Simulation summary

NbFeAl (Amm2) was studied in DFT-r2SCAN, where its net magnetic moment μ equals 0.3 μB/atom.
Within DFT-r2SCAN, CaLaAlO$_{4}$ (I4mm) is found to have a shear modulus of elasticity of 90 GPa and a Young modulus of 230 GPa.
Sr2ScF7 (P21/c) was studied in DFT-HSE06, where its computed E$_{g}$^dir equals 9.04 eV and its computed band gap in the presence of spin-orbit coupling equals 9.00 eV.
Within r2SCAN+rVV10, ZrSe2Cl2 (C2/m) is found to have a volumetric mass density of 4.28 g/cm3, an energy relative to the most stable decomposition products of -9 meV/atom and an E$_{coh}$ of 4.39 eV atom⁻¹.